Calculated properties

LAK on r2SCAN geometries gives an O atom (bonded to 4 In; 3.99 Å from the defect) at an O vacancy (charge +2; the missing O was bonded to 4 In; nearest metals In at 2.1 Å, In at 2.2 Å, In at 2.5 Å, In at 2.7 Å and In at 3.0 Å) in amorphous oxide with a metal composition of In:Ga:Zn = 10:1:1 (remark: such values missed their lab check; a learned potential made the glass; includes a lasting rearrangement of the glass) a quadrupole coupling C_Q of ¹⁷O of 2.77 MHz.